With binary-encounter-Bethe (BEB) theory on Hartree-Fock orbitals with an ωB97M-V threshold, we obtain for gaseous InMe2(dmae) (name: (2-dimethylaminoethoxo)dimethylindium) (remark: not checked against measurements) a total electron-impact ionization cross section at 70 eV of 23.4 Å², a total electron-impact ionization cross section at 100 eV of 23.2 Å², a total electron-impact ionization cross section at 200 eV of 18.9 Å², a total electron-impact ionization cross section at 500 eV of 11.4 Å² and a total electron-impact ionization cross section at 1000 eV of 6.99 Å².
Calculations on gaseous Ge(SiH3)2 (name: bis(silyl)germanium) with binary-encounter-Bethe (BEB) theory on Hartree-Fock orbitals with an ωB97M-V threshold (remark: not checked against measurements) yield a total electron-impact ionization cross section at 70 eV of 13.0 Å², a total electron-impact ionization cross section at 100 eV of 11.8 Å², a total electron-impact ionization cross section at 200 eV of 8.50 Å², a total electron-impact ionization cross section at 500 eV of 4.62 Å² and a total electron-impact ionization cross section at 1000 eV of 2.71 Å².
With binary-encounter-Bethe (BEB) theory on Hartree-Fock orbitals with an ωB97M-V threshold, we obtain for gaseous Ti(vinyl)(OMe)3 (name: trimethoxo(vinyl)titanium) (remark: not checked against measurements; Hartree-Fock's electronic state may differ from DFT's) a total electron-impact ionization cross section at 70 eV of 20.4 Å², a total electron-impact ionization cross section at 100 eV of 20.4 Å², a total electron-impact ionization cross section at 200 eV of 16.8 Å², a total electron-impact ionization cross section at 500 eV of 10.2 Å² and a total electron-impact ionization cross section at 1000 eV of 6.23 Å².
With binary-encounter-Bethe (BEB) theory on Hartree-Fock orbitals with an ωB97M-V threshold, we obtain for gaseous Ir(OH) (name: hydroxoiridium) (remark: not checked against measurements; its ionization threshold is unsure; Hartree-Fock's electronic state may differ from DFT's) a total electron-impact ionization cross section at 70 eV of 8.13 Å², a total electron-impact ionization cross section at 100 eV of 8.01 Å², a total electron-impact ionization cross section at 200 eV of 6.56 Å², a total electron-impact ionization cross section at 500 eV of 3.98 Å² and a total electron-impact ionization cross section at 1000 eV of 2.45 Å².
Calculations on gaseous AlBr3(NCMe) (name: (acetonitrile)tribromoaluminium) with binary-encounter-Bethe (BEB) theory on Hartree-Fock orbitals with an ωB97M-V threshold (remark: not checked against measurements) yield a total electron-impact ionization cross section at 70 eV of 20.5 Å², a total electron-impact ionization cross section at 100 eV of 19.3 Å², a total electron-impact ionization cross section at 200 eV of 14.6 Å², a total electron-impact ionization cross section at 500 eV of 8.28 Å² and a total electron-impact ionization cross section at 1000 eV of 4.95 Å².
With binary-encounter-Bethe (BEB) theory on Hartree-Fock orbitals with an ωB97M-V threshold, we obtain for gaseous SnMeF2 (name: difluoro(methyl)tin) (remark: not checked against measurements) a total electron-impact ionization cross section at 70 eV of 7.57 Å², a total electron-impact ionization cross section at 100 eV of 7.69 Å², a total electron-impact ionization cross section at 200 eV of 6.52 Å², a total electron-impact ionization cross section at 500 eV of 4.04 Å² and a total electron-impact ionization cross section at 1000 eV of 2.51 Å².
With binary-encounter-Bethe (BEB) theory on Hartree-Fock orbitals with an ωB97M-V threshold, we obtain for gaseous TeS (name: tellurium monosulfide) (remark: not checked against measurements) a total electron-impact ionization cross section at 70 eV of 8.93 Å², a total electron-impact ionization cross section at 100 eV of 8.11 Å², a total electron-impact ionization cross section at 200 eV of 5.83 Å², a total electron-impact ionization cross section at 500 eV of 3.17 Å² and a total electron-impact ionization cross section at 1000 eV of 1.86 Å².
With binary-encounter-Bethe (BEB) theory on Hartree-Fock orbitals with an ωB97M-V threshold, we obtain for gaseous SeCl(NHMe) (name: chloro(methylamido)selenium) (remark: not checked against measurements) a total electron-impact ionization cross section at 70 eV of 12.1 Å², a total electron-impact ionization cross section at 100 eV of 11.6 Å², a total electron-impact ionization cross section at 200 eV of 9.00 Å², a total electron-impact ionization cross section at 500 eV of 5.18 Å² and a total electron-impact ionization cross section at 1000 eV of 3.11 Å².
Calculations on gaseous IrMeF (name: fluoro(methyl)iridium) with binary-encounter-Bethe (BEB) theory on Hartree-Fock orbitals with an ωB97M-V threshold (remark: not checked against measurements; Hartree-Fock's electronic state may differ from DFT's; a ground state's spin is unsure) yield a total electron-impact ionization cross section at 70 eV of 9.42 Å², a total electron-impact ionization cross section at 100 eV of 9.42 Å², a total electron-impact ionization cross section at 200 eV of 7.87 Å², a total electron-impact ionization cross section at 500 eV of 4.83 Å² and a total electron-impact ionization cross section at 1000 eV of 2.99 Å².
Calculations on gaseous TeHMe (name: hydrido(methyl)tellurium) with binary-encounter-Bethe (BEB) theory on Hartree-Fock orbitals with an ωB97M-V threshold (remark: not checked against measurements) yield a total electron-impact ionization cross section at 70 eV of 8.72 Å², a total electron-impact ionization cross section at 100 eV of 8.05 Å², a total electron-impact ionization cross section at 200 eV of 5.93 Å², a total electron-impact ionization cross section at 500 eV of 3.29 Å² and a total electron-impact ionization cross section at 1000 eV of 1.95 Å².
Calculations on gaseous SCl2 (name: sulfur dichloride) with binary-encounter-Bethe (BEB) theory on Hartree-Fock orbitals with an ωB97M-V threshold (remark: not checked against measurements) yield a total electron-impact ionization cross section at 70 eV of 9.47 Å², a total electron-impact ionization cross section at 100 eV of 9.06 Å², a total electron-impact ionization cross section at 200 eV of 6.97 Å², a total electron-impact ionization cross section at 500 eV of 3.97 Å² and a total electron-impact ionization cross section at 1000 eV of 2.38 Å².
With binary-encounter-Bethe (BEB) theory on Hartree-Fock orbitals with an ωB97M-V threshold, we obtain for gaseous SiCl(OH)2 (name: chlorodihydroxosilicon) (remark: not checked against measurements) a total electron-impact ionization cross section at 70 eV of 8.97 Å², a total electron-impact ionization cross section at 100 eV of 8.90 Å², a total electron-impact ionization cross section at 200 eV of 7.25 Å², a total electron-impact ionization cross section at 500 eV of 4.34 Å² and a total electron-impact ionization cross section at 1000 eV of 2.65 Å².
Calculations on gaseous MnCl(CO)3 (name: tricarbonylchloromanganese) with binary-encounter-Bethe (BEB) theory on Hartree-Fock orbitals with an ωB97M-V threshold (remark: not checked against measurements; its ionization threshold is unsure; Hartree-Fock's electronic state may differ from DFT's) yield a total electron-impact ionization cross section at 70 eV of 12.5 Å², a total electron-impact ionization cross section at 100 eV of 13.0 Å², a total electron-impact ionization cross section at 200 eV of 11.4 Å², a total electron-impact ionization cross section at 500 eV of 7.26 Å² and a total electron-impact ionization cross section at 1000 eV of 4.56 Å².
Calculations on gaseous S2 (name: disulfur) with binary-encounter-Bethe (BEB) theory on Hartree-Fock orbitals with an ωB97M-V threshold (remark: not checked against measurements) yield a total electron-impact ionization cross section at 70 eV of 7.03 Å², a total electron-impact ionization cross section at 100 eV of 6.56 Å², a total electron-impact ionization cross section at 200 eV of 4.88 Å², a total electron-impact ionization cross section at 500 eV of 2.72 Å² and a total electron-impact ionization cross section at 1000 eV of 1.61 Å².
Calculations on gaseous Ti(OMe)4(OH2) (name: aquatetramethoxotitanium) with binary-encounter-Bethe (BEB) theory on Hartree-Fock orbitals with an ωB97M-V threshold (remark: not checked against measurements; Hartree-Fock's electronic state may differ from DFT's) yield a total electron-impact ionization cross section at 70 eV of 21.9 Å², a total electron-impact ionization cross section at 100 eV of 22.2 Å², a total electron-impact ionization cross section at 200 eV of 18.7 Å², a total electron-impact ionization cross section at 500 eV of 11.4 Å² and a total electron-impact ionization cross section at 1000 eV of 7.06 Å².
Calculations on gaseous Hdmpd (name: 2,4-dimethyl-1,3-pentadiene) with binary-encounter-Bethe (BEB) theory on Hartree-Fock orbitals with an ωB97M-V threshold (remark: not checked against measurements) yield a total electron-impact ionization cross section at 70 eV of 17.3 Å², a total electron-impact ionization cross section at 100 eV of 16.8 Å², a total electron-impact ionization cross section at 200 eV of 13.3 Å², a total electron-impact ionization cross section at 500 eV of 7.74 Å² and a total electron-impact ionization cross section at 1000 eV of 4.68 Å².
With binary-encounter-Bethe (BEB) theory on Hartree-Fock orbitals with an ωB97M-V threshold, we obtain for gaseous SiClBrI2 (name: bromochlorodiiodosilane) (remark: not checked against measurements) a total electron-impact ionization cross section at 70 eV of 19.0 Å², a total electron-impact ionization cross section at 100 eV of 17.6 Å², a total electron-impact ionization cross section at 200 eV of 13.0 Å², a total electron-impact ionization cross section at 500 eV of 7.23 Å² and a total electron-impact ionization cross section at 1000 eV of 4.28 Å².
With binary-encounter-Bethe (BEB) theory on Hartree-Fock orbitals with an ωB97M-V threshold, we obtain for gaseous TaOBr (name: bromooxotantalum) (remark: not checked against measurements; Hartree-Fock's electronic state may differ from DFT's; a ground state's spin is unsure) a total electron-impact ionization cross section at 70 eV of 9.79 Å², a total electron-impact ionization cross section at 100 eV of 9.41 Å², a total electron-impact ionization cross section at 200 eV of 7.40 Å², a total electron-impact ionization cross section at 500 eV of 4.34 Å² and a total electron-impact ionization cross section at 1000 eV of 2.63 Å².
With binary-encounter-Bethe (BEB) theory on Hartree-Fock orbitals with an ωB97M-V threshold, we obtain for gaseous ReBr3 (name: rhenium tribromide) (remark: not checked against measurements; Hartree-Fock's electronic state may differ from DFT's) a total electron-impact ionization cross section at 70 eV of 15.9 Å², a total electron-impact ionization cross section at 100 eV of 15.0 Å², a total electron-impact ionization cross section at 200 eV of 11.5 Å², a total electron-impact ionization cross section at 500 eV of 6.56 Å² and a total electron-impact ionization cross section at 1000 eV of 3.93 Å².
With binary-encounter-Bethe (BEB) theory on Hartree-Fock orbitals with an ωB97M-V threshold, we obtain for gaseous PtHMe3 (name: hydridotrimethylplatinum) (remark: not checked against measurements; Hartree-Fock's electronic state may differ from DFT's) a total electron-impact ionization cross section at 70 eV of 15.4 Å², a total electron-impact ionization cross section at 100 eV of 15.0 Å², a total electron-impact ionization cross section at 200 eV of 11.9 Å², a total electron-impact ionization cross section at 500 eV of 7.05 Å² and a total electron-impact ionization cross section at 1000 eV of 4.28 Å².
Calculations on gaseous NiCl(NH2) (name: amidochloronickel) with binary-encounter-Bethe (BEB) theory on Hartree-Fock orbitals with an ωB97M-V threshold (remark: not checked against measurements; its ionization threshold is unsure; Hartree-Fock's electronic state may differ from DFT's) yield a total electron-impact ionization cross section at 70 eV of 8.53 Å², a total electron-impact ionization cross section at 100 eV of 8.43 Å², a total electron-impact ionization cross section at 200 eV of 7.01 Å², a total electron-impact ionization cross section at 500 eV of 4.39 Å² and a total electron-impact ionization cross section at 1000 eV of 2.76 Å².
With binary-encounter-Bethe (BEB) theory on Hartree-Fock orbitals with an ωB97M-V threshold, we obtain for gaseous HfFCl (name: chlorofluorohafnium) (remark: not checked against measurements; Hartree-Fock's electronic state may differ from DFT's) a total electron-impact ionization cross section at 70 eV of 8.50 Å², a total electron-impact ionization cross section at 100 eV of 8.24 Å², a total electron-impact ionization cross section at 200 eV of 6.57 Å², a total electron-impact ionization cross section at 500 eV of 3.92 Å² and a total electron-impact ionization cross section at 1000 eV of 2.39 Å².
With binary-encounter-Bethe (BEB) theory on Hartree-Fock orbitals with an ωB97M-V threshold, we obtain for gaseous Rh(CO)3(NO) (name: tricarbonyl(nitrosyl)rhodium) (remark: not checked against measurements; its ionization threshold is unsure; Hartree-Fock's electronic state may differ from DFT's) a total electron-impact ionization cross section at 70 eV of 14.7 Å², a total electron-impact ionization cross section at 100 eV of 15.2 Å², a total electron-impact ionization cross section at 200 eV of 13.1 Å², a total electron-impact ionization cross section at 500 eV of 8.27 Å² and a total electron-impact ionization cross section at 1000 eV of 5.17 Å².
With binary-encounter-Bethe (BEB) theory on Hartree-Fock orbitals with an ωB97M-V threshold, we obtain for gaseous SnH3(iPr) (name: trihydrido(isopropyl)tin) (remark: not checked against measurements) a total electron-impact ionization cross section at 70 eV of 13.2 Å², a total electron-impact ionization cross section at 100 eV of 12.6 Å², a total electron-impact ionization cross section at 200 eV of 9.62 Å², a total electron-impact ionization cross section at 500 eV of 5.48 Å² and a total electron-impact ionization cross section at 1000 eV of 3.28 Å².
With binary-encounter-Bethe (BEB) theory on Hartree-Fock orbitals with an ωB97M-V threshold, we obtain for gaseous PMe2(NHMe) (name: dimethyl(methylamino)phosphine) (remark: not checked against measurements) a total electron-impact ionization cross section at 70 eV of 14.5 Å², a total electron-impact ionization cross section at 100 eV of 14.0 Å², a total electron-impact ionization cross section at 200 eV of 11.0 Å², a total electron-impact ionization cross section at 500 eV of 6.36 Å² and a total electron-impact ionization cross section at 1000 eV of 3.83 Å².
With binary-encounter-Bethe (BEB) theory on Hartree-Fock orbitals with an ωB97M-V threshold, we obtain for gaseous BiO (name: bismuth monoxide) (remark: not checked against measurements) a total electron-impact ionization cross section at 70 eV of 5.75 Å², a total electron-impact ionization cross section at 100 eV of 5.41 Å², a total electron-impact ionization cross section at 200 eV of 4.14 Å², a total electron-impact ionization cross section at 500 eV of 2.38 Å² and a total electron-impact ionization cross section at 1000 eV of 1.43 Å².
With binary-encounter-Bethe (BEB) theory on Hartree-Fock orbitals with an ωB97M-V threshold, we obtain for gaseous WO(OH) (name: hydroxooxotungsten) (remark: not checked against measurements; Hartree-Fock's electronic state may differ from DFT's) a total electron-impact ionization cross section at 70 eV of 7.65 Å², a total electron-impact ionization cross section at 100 eV of 7.67 Å², a total electron-impact ionization cross section at 200 eV of 6.42 Å², a total electron-impact ionization cross section at 500 eV of 3.95 Å² and a total electron-impact ionization cross section at 1000 eV of 2.44 Å².
With binary-encounter-Bethe (BEB) theory on Hartree-Fock orbitals with an ωB97M-V threshold, we obtain for gaseous Mo(NtBu)2Br2 (name: dibromobis(tert-butylimido)molybdenum) (remark: not checked against measurements; Hartree-Fock's electronic state may differ from DFT's) a total electron-impact ionization cross section at 70 eV of 35.7 Å², a total electron-impact ionization cross section at 100 eV of 34.7 Å², a total electron-impact ionization cross section at 200 eV of 27.5 Å², a total electron-impact ionization cross section at 500 eV of 16.1 Å² and a total electron-impact ionization cross section at 1000 eV of 9.71 Å².
Calculations on gaseous SiCpH (name: (cyclopentadienyl)hydridosilicon) with binary-encounter-Bethe (BEB) theory on Hartree-Fock orbitals with an ωB97M-V threshold (remark: not checked against measurements) yield a total electron-impact ionization cross section at 70 eV of 15.0 Å², a total electron-impact ionization cross section at 100 eV of 14.2 Å², a total electron-impact ionization cross section at 200 eV of 10.9 Å², a total electron-impact ionization cross section at 500 eV of 6.25 Å² and a total electron-impact ionization cross section at 1000 eV of 3.76 Å².
With binary-encounter-Bethe (BEB) theory on Hartree-Fock orbitals with an ωB97M-V threshold, we obtain for gaseous P4 (name: tetraphosphorus) (remark: not checked against measurements) a total electron-impact ionization cross section at 70 eV of 14.2 Å², a total electron-impact ionization cross section at 100 eV of 12.9 Å², a total electron-impact ionization cross section at 200 eV of 9.36 Å², a total electron-impact ionization cross section at 500 eV of 5.11 Å² and a total electron-impact ionization cross section at 1000 eV of 3.01 Å².
Calculations on gaseous AuMe3(PMe3) (name: trimethyl(trimethylphosphine)gold) with binary-encounter-Bethe (BEB) theory on Hartree-Fock orbitals with an ωB97M-V threshold (remark: not checked against measurements; Hartree-Fock's electronic state may differ from DFT's) yield a total electron-impact ionization cross section at 70 eV of 26.8 Å², a total electron-impact ionization cross section at 100 eV of 26.1 Å², a total electron-impact ionization cross section at 200 eV of 20.7 Å², a total electron-impact ionization cross section at 500 eV of 12.1 Å² and a total electron-impact ionization cross section at 1000 eV of 7.36 Å².
With binary-encounter-Bethe (BEB) theory on Hartree-Fock orbitals with an ωB97M-V threshold, we obtain for gaseous TeCl2 (name: tellurium dichloride) (remark: not checked against measurements) a total electron-impact ionization cross section at 70 eV of 10.9 Å², a total electron-impact ionization cross section at 100 eV of 10.3 Å², a total electron-impact ionization cross section at 200 eV of 7.71 Å², a total electron-impact ionization cross section at 500 eV of 4.33 Å² and a total electron-impact ionization cross section at 1000 eV of 2.57 Å².